Calculations on an ordered monolayer of the thiol C18H38S (R-SH → RS* + ½ H2, R = octadecyl) on bare (111)-oriented iridium surface (areal density 3.93 nm⁻², 1-molecule supercell) with rev-vdW-DF2 (remark: this kind of calculation missed its lab check) yield a monolayer thickness (from the uncoated surface's top atom to the molecules', not counting H) of 17.7 Å.